Simulation summary

PdSiSe<sub>3</sub> (space group Pnnm) by G0W0 with spin-orbit coupling => calculated band gap 1.44 eV
LiSiB (space group P6<sub>3</sub>mc) by HSE => calculated band gap 1.30 eV
Li<sub>2</sub>Sn<sub>2</sub>Te<sub>3</sub> (space group P-3m1) by HSE => calculated band gap 1.05 eV
CsSn<sub>2</sub>Nb<sub>3</sub>O<sub>10</sub> (space group Pmc2<sub>1</sub>) by HSE => calculated band gap 2.17 eV
monoclinic CrBi2SiO8 (space group P21/m, No. 11) by HSE => calculated band gap 3.03 eV
Mg27PtSe26 (space group F-43m) by HSEsol => calculated band gap 3.62 eV
Sr<sub>4</sub>Al<sub>6</sub>O<sub>12</sub>Te (space group I-43m) by HSE => calculated band gap 3.76 eV
Mg2Sn2AsP3 (space group C2) by an optimally tuned hybrid with spin-orbit coupling => calculated band gap 2.00 eV
Mg<sub>3</sub>Zn<sub>3</sub>PdO<sub>8</sub> (space group R-3m) by HSE => calculated band gap 3.44 eV
NaLi<sub>2</sub>BO<sub>3</sub> (space group P2<sub>1</sub>/m) by HSE => calculated band gap 6.34 eV
Ti<sub>6</sub>CuHgC<sub>3</sub>Bi (space group R3m) by r²SCAN => calculated band gap 0.00 eV
Chevrel-phase MgMo<sub>3</sub>Se<sub>4</sub> (space group P-1) by r²SCAN => calculated band gap 1.38 eV